Computed values

LAK on r²SCAN geometries gives an O atom (bonded to 2 In and 1 Ga; 2.62 Å from the defect) at an O vacancy holding two H (charge +2; as one H on metal and a hydroxyl; the missing O was bonded to 1 In, 1 Ga and 2 Zn; nearest metals Ga at 1.8 Å, Zn at 2.1 Å, In at 2.5 Å, Zn at 2.9 Å and Zn at 3.5 Å) in amorphous indium gallium zinc oxide with an atomic ratio of In:Ga:Zn = 4:2:3 (remark: such values missed their lab check; a learned potential made the glass) an oxygen-17 quadrupolar coupling C_Q of -3.90 MHz.

HSE06 on r²SCAN geometries predicts that an O atom (bonded to 3 In and 1 Zn at 1.98 to 2.48 Å) in amorphous indium gallium zinc oxide with an atomic ratio of In:Ga:Zn = 2:1:1 (pristine, quenched model 3) (remark: such values missed their lab check; a learned potential made the glass; the sign means little, as η is near 1) has an oxygen-17 quadrupolar coupling C_Q of 0.97 MHz.

r2SCAN predicts that an O atom (bonded to 1 In, 1 Ga and 1 Zn; 3.56 Å from the defect) at an O vacancy (charge 0; the missing O was bonded to 1 In and 3 Zn; nearest metals Zn at 1.6 Å, In at 1.7 Å, Zn at 1.8 Å, Zn at 2.8 Å and Zn at 3.3 Å) in amorphous InGaZnO4 (remark: such values missed their lab check; a learned potential made the glass; includes a lasting rearrangement of the glass) has an oxygen-17 quadrupolar coupling C_Q of -3.23 MHz and an EFG tensor asymmetry of 0.85.

r2SCAN predicts that an O atom (bonded to 3 Ga; 3.04 Å from the defect) at an O vacancy (charge +2; the missing O was bonded to 2 In and 1 Ga; nearest metals In at 2.3 Å, In at 2.4 Å, Ga at 2.6 Å, Zn at 3.4 Å and Ga at 3.5 Å) in amorphous In-Ga-Zn oxide (In:Ga:Zn = 3:1:2) (remark: such values missed their lab check; a learned potential made the glass) has an oxygen-17 quadrupolar coupling C_Q of 6.53 MHz and an EFG tensor asymmetry of 0.19.

HSE06 on r²SCAN geometries gives an O atom (bonded to 2 In and 2 Ga; 2.41 Å from the defect) at an O vacancy (charge 0; the missing O was bonded to 1 In and 3 Ga; nearest metals Ga at 1.3 Å, In at 2.2 Å, Ga at 2.4 Å, Ga at 3.0 Å and In at 3.5 Å) in amorphous In-Ga oxide (In:Ga = 1:5) (remark: such values missed their lab check; a learned potential made the glass) an oxygen-17 quadrupolar coupling C_Q of -2.36 MHz.

LAK on r²SCAN geometries predicts that an O atom (bonded to 1 In and 2 Ga; 2.84 Å from the defect) at an O vacancy holding one H (charge -1; as H on metal; the missing O was bonded to 3 In and 1 Ga; nearest metals Ga at 1.3 Å, In at 1.7 Å, In at 2.6 Å, In at 2.6 Å and In at 3.7 Å) in amorphous In-Ga mixed oxide with a molar In-to-Ga ratio of 3:1 (remark: such values missed their lab check; a learned potential made the glass; metals trap two of the electrons, and in HSE06 such forms are almost never as stable as charge +1) has an oxygen-17 quadrupolar coupling C_Q of 5.39 MHz.

r2SCAN gives an O atom (bonded to 3 In and 1 Zn at 2.10 to 2.40 Å) in amorphous In-Ga-Zn oxide (In:Ga:Zn = 3:1:1) (defect-free, quenched sample 4) (remark: such values missed their lab check; a learned potential made the glass) an oxygen-17 quadrupolar coupling C_Q of 3.42 MHz and an EFG tensor asymmetry of 0.80.

r2SCAN predicts that an O atom (bonded to 2 In and 1 Ga; 2.61 Å from the defect) at an O vacancy (charge +2; the missing O was bonded to 3 In and 1 Ga; nearest metals In at 2.1 Å, In at 2.5 Å, In at 2.5 Å, Ga at 2.8 Å and Ga at 3.7 Å) in amorphous indium gallium zinc oxide with an atomic ratio of In:Ga:Zn = 3:2:1 (remark: such values missed their lab check; a learned potential made the glass) has an oxygen-17 quadrupolar coupling C_Q of 5.91 MHz and an EFG tensor asymmetry of 0.34.

HSE06 on r²SCAN geometries gives an O atom (bonded to 3 In and 1 Ga at 2.09 to 2.18 Å) in amorphous indium gallium zinc oxide with an atomic ratio of In:Ga:Zn = 2:2:1 (pristine, quenched model 2) (remark: such values missed their lab check; a learned potential made the glass) an oxygen-17 quadrupolar coupling C_Q of 1.61 MHz.

LAK on r²SCAN geometries gives an O atom (bonded to 3 Ga and 1 Zn at 1.88 to 2.13 Å) in amorphous indium gallium zinc oxide with an atomic ratio of In:Ga:Zn = 1:3:2 (pristine, quenched model 4) (remark: such values missed their lab check; a learned potential made the glass) an oxygen-17 quadrupolar coupling C_Q of 3.42 MHz.

r2SCAN gives an O atom (bonded to 1 In and 2 Ga; 3.87 Å from the defect) at an O vacancy holding one H (charge +1; as H on metal; the missing O was bonded to 3 In; nearest metals In at 2.0 Å, In at 2.1 Å, In at 2.5 Å, Ga at 3.2 Å and In at 3.5 Å) in amorphous In-Ga mixed oxide with a molar In-to-Ga ratio of 1:1 (remark: such values missed their lab check; a learned potential made the glass) an oxygen-17 quadrupolar coupling C_Q of 4.12 MHz and an EFG tensor asymmetry of 0.45.